First-principles data

formula	space group	functional	remark	net spin moment [μB per atom]
Be2 Cd1 O3	P-42_1m, no. 113	r2SCAN	-	0.0
TiGeO2	Pmmn	r2SCAN+U	the magnetic order is undecided	0.0
O2 Sr1 Ti1	P4/mmm, no. 123	r2SCAN+U	the magnetic order is undecided	0.0
Y3NiHfN5	C2/m	r2SCAN	the magnetic order is undecided	0.0
ordered Hf0.125Ti0.875	Im-3m, no. 229	r2SCAN	-	0.0
S5 W2	Amm2, no. 38	r2SCAN+rVV10	the magnetic order is undecided	0.0
La1 O3 W1	Pnma, no. 62	HSE06	-	0.0
NiCu4P2	Ibam	r2SCAN+rVV10	-	0.0
Pd2HfO6	Pnnm	r2SCAN	-	0.0
N2 Ta3	P-31m, no. 162	r2SCAN	-	0.0
Ir1 Ni1	P4/mmm, no. 123	r2SCAN	-	0.0
Ag2 In1 O6 Sb1	P-1, no. 2	r2SCAN+rVV10	-	0.0
Bi1 Cr1 O4	I4_1md, no. 109	r2SCAN+U	-	0.0
Bi3 Gd1 O6	I-42m, no. 121	r2SCAN+rVV10	the magnetic order is undecided	0.0
boric oxide (B2O3)	Fdd2, no. 43	r2SCAN+rVV10	-	0.0
Co1 Fe3 Ta2	P6_3/mmc, no. 194	r2SCAN	-	1.4
copper(II) stannate (CuSnO3)	Ibca, no. 73	r2SCANh	-	0.0
Ag4 Rh2 Sr9	P-1, no. 2	r2SCAN	-	0.0
Cu1 Mg1 Zn3	P6_3/mmc, no. 194	r2SCAN	-	0.0
Nb4 Si7 Zn1	C2, no. 5	r2SCAN	-	0.0
Ga1 Mo1 Nb1 O7	Pc, no. 7	r2SCAN+rVV10	-	0.0
aluminium monofluoride (AlF)	I4mm, no. 107	r2SCAN	-	0.0
Ba1 Co1 Ga1 N2	R-3m, no. 166	r2SCAN	-	0.2
Zn2GaAsN4	I-42m	r2SCAN	-	0.0